At the DFT-r2SCAN level, HfRh2Pt8 in C2/m shows a nearest-neighbour spacing d(Pt–Pt) of 2.73 Å, a Rh–Pt nearest-neighbor distance of 2.73 Å and a Hf–Pt nearest-neighbor distance of 2.76 Å.
According to DFT-r2SCAN, CsBi(CO3)2 in C2/c has a C–O nearest-neighbor distance of 1.24 Å, a Bi–O nearest-neighbor distance of 2.34 Å and a Cs–O nearest-neighbor distance of 3.02 Å.
At the DFT-r2SCAN level, Zn3(PO4)2·4H2O in P-1 shows a H–O nearest-neighbor distance of 0.98 Å, a P–O nearest-neighbor distance of 1.54 Å and a Zn–O nearest-neighbor distance of 1.93 Å.
At the r2SCAN+rVV10 level, O in P42/mnm shows a nearest-neighbour spacing d(O–O) of 1.20 Å.
According to DFT-r2SCAN, RuRhGa2 in P4/mmm has a Rh–Ga nearest-neighbor distance of 2.59 Å and a Ru–Ga nearest-neighbor distance of 2.59 Å.
According to DFT-r2SCAN, CrMn2Ni9 in P4/mmm has a Cr–Ni nearest-neighbor distance of 2.49 Å, a nearest-neighbour spacing d(Ni–Ni) of 2.49 Å and a Mn–Ni nearest-neighbor distance of 2.50 Å.
According to DFT-r2SCAN, ZrRhIn2 in Cmcm has a Zr–Rh nearest-neighbor distance of 2.68 Å and a Rh–In nearest-neighbor distance of 2.76 Å.
According to DFT-r2SCAN, SrPt2B2C in I4/mmm has a B–C nearest-neighbor distance of 1.47 Å, a Pt–B nearest-neighbor distance of 2.28 Å and a Sr–C nearest-neighbor distance of 2.77 Å.